DFT results

compound & space group & system & theory & remark & result \\
\hline
CoNiInSb & P21 & (100) surface, 14.6 Å film & PBEsol & - & D(E) averaged from about 0.2 eV below to about 0.2 eV above E$_{F}$ 0.686 states/eV per atom \\
Ti-Nb-Al compound Ti$_{3}$Nb$_{2}$Al$_{2}$ & #166 & (0001) surface plane, 6.7 Å film & LDA & - & D(E) averaged from about 0.2 eV below to about 0.2 eV above E$_{F}$ 1.522 states/eV per atom \\
BaCuGe$_{3}$ (barium copper germanide) & #107 & (100) surface plane, 6.8 Å film & PBEsol & doubtful & D(E) averaged from about 0.2 eV below to about 0.2 eV above E$_{F}$ 0.521 states/eV per atom \\
Mg-Ir-Ag-In compound MgIrAgIn & #216 & (110) surface plane, 4.6 Å film & PBEsol & - & D(E) averaged from about 0.2 eV below to about 0.2 eV above E$_{F}$ 0.541 states/eV per atom \\
Au-Cu-Zn compound Au$_{4}$Cu$_{2}$Zn$_{3}$ & #12 & (001) surface plane, 11.8 Å film & r2SCAN & doubtful: the k-mesh, or the interpolation on it, may be too coarse & D(E) averaged from about 0.2 eV below to about 0.2 eV above E$_{F}$ 0.254 states/eV per atom \\
Co-Ni-Zn compound Co$_{2}$Ni$_{8}$Zn & #12 & (001) surface plane, 10.6 Å film & PBEsol & - & D(E) averaged from about 0.2 eV below to about 0.2 eV above E$_{F}$ 1.202 states/eV per atom; spin polarization near the Fermi level -65.82 %; highest spin magnetic moment among all atomic sites 1.962 Bohr magnetons \\
Sr-Mg-In compound SrMg$_{5}$In$_{2}$ & #71 & (010) surface plane, 4.3 Å film & HSEsol & doubtful & D(E) averaged from about 0.2 eV below to about 0.2 eV above E$_{F}$ 0.507 states/eV per atom \\
TaSn3S6Se2 & Pm & sheet, 2 layers & rVV10 & - & D(E) averaged from about 0.2 eV below to about 0.2 eV above E$_{F}$ 0.159 states/eV per atom \\
HfTi$_{2}$O (hafnium titanium oxide) & #65 & (100) surface plane, 4.6 Å film & HSE06 & - & D(E) averaged from about 0.2 eV below to about 0.2 eV above E$_{F}$ 0.404 states/eV per atom \\
Pt-Ni-Cu compound PtNi$_{4}$Cu$_{4}$ & #139 & (100) surface plane, 11.4 Å film & r2SCAN & doubtful: a missing or small moment may come from starting with too little spin, or none & D(E) averaged from about 0.2 eV below to about 0.2 eV above E$_{F}$ 1.242 states/eV per atom \\
YNiSiN & P4/nmm & (100) surface, 7.2 Å film & HSE06 & - & D(E) averaged from about 0.2 eV below to about 0.2 eV above E$_{F}$ 0.429 states/eV per atom \\
Co-Pt-Ni compound Co$_{2}$PtNi & #139 & - & LDA+SOC & - & D(E) averaged from about 0.2 eV below to about 0.2 eV above E$_{F}$ 1.254 states/eV per atom; highest spin magnetic moment among all atomic sites 1.663 Bohr magnetons; maximum magnitude of the site-projected orbital moment 0.095 Bohr magnetons \\
NbMoS3Se & Pm & sheet, 4 layers & r²SCAN+D3(BJ) & - & D(E) averaged from about 0.2 eV below to about 0.2 eV above E$_{F}$ 0.522 states/eV per atom \\
Ni-Fe compound Ni$_{3}$Fe & #194 & (0001) surface plane, 6.0 Å film & SCAN+rVV10 & - & D(E) averaged from about 0.2 eV below to about 0.2 eV above E$_{F}$ 0.662 states/eV per atom; highest spin magnetic moment among all atomic sites 3.211 Bohr magnetons \\
KSmS2 & R-3m & - & PBEsol & - & D(E) averaged from about 0.2 eV below to about 0.2 eV above E$_{F}$ 2.171 states/eV per atom; mean Fermi velocity ⟨v$_{F}$⟩ 0.506 10⁵ m/s; spin polarization near the Fermi level 100 %; highest spin magnetic moment among all atomic sites 5.229 Bohr magnetons \\
L12 PtNi$_{3}$(311) surface & #221 & 4.3 Å film & HSE06 & - & D(E) averaged from about 0.2 eV below to about 0.2 eV above E$_{F}$ 0.207 states/eV per atom; spin polarization near the Fermi level 0.24 %; highest spin magnetic moment among all atomic sites 1.276 Bohr magnetons \\
Mn$_{2}$Co$_{3}$Ge (manganese cobalt germanide) & #164 & (10$\bar{1}$0) surface plane, 3.5 Å film & r2SCAN & - & D(E) averaged from about 0.2 eV below to about 0.2 eV above E$_{F}$ 0.658 states/eV per atom; spin polarization near the Fermi level -55.71 %; highest spin magnetic moment among all atomic sites 3.967 Bohr magnetons \\
Cr-Pt compound CrPt$_{5}$ & #65 & (010) surface plane, 5.8 Å film & PBEsol & - & D(E) averaged from about 0.2 eV below to about 0.2 eV above E$_{F}$ 1.265 states/eV per atom; spin polarization near the Fermi level 34.26 %; highest spin magnetic moment among all atomic sites 2.477 Bohr magnetons \\
ZrRhAs (zirconium rhodium arsenide) & #189 & (10$\bar{1}$0) surface plane, 17.2 Å film & HSE06 & doubtful: the cell's symmetry or starting geometry may have kept it from a lower structure & D(E) averaged from about 0.2 eV below to about 0.2 eV above E$_{F}$ 0.352 states/eV per atom \\
LaAu4 & I4/mmm & - & HSE06 & - & D(E) averaged from about 0.2 eV below to about 0.2 eV above E$_{F}$ 0.298 states/eV per atom \\
Ta-Mo compound Ta$_{4}$Mo & #139 & (001) surface plane, 8.2 Å film & rMS-RPBEl & - & D(E) averaged from about 0.2 eV below to about 0.2 eV above E$_{F}$ 0.937 states/eV per atom \\
La-Cu compound La$_{3}$Cu & #44 & - & HISS & - & D(E) averaged from about 0.2 eV below to about 0.2 eV above E$_{F}$ 0.857 states/eV per atom; mean Fermi velocity ⟨v$_{F}$⟩ 3.165 10⁵ m/s \\
Zr2AuAg & P4mm & (110) surface, 9.8 Å film & r²SCAN+SOC & - & D(E) averaged from about 0.2 eV below to about 0.2 eV above E$_{F}$ 0.682 states/eV per atom \\
BaCrS$_{3}$ (barium chromium sulfide) & #194 & (10$\bar{1}$0) surface plane, 22.8 Å film & r2SCAN & - & D(E) averaged from about 0.2 eV below to about 0.2 eV above E$_{F}$ 0.665 states/eV per atom; spin polarization near the Fermi level 82.93 %; highest spin magnetic moment among all atomic sites 2.374 Bohr magnetons \\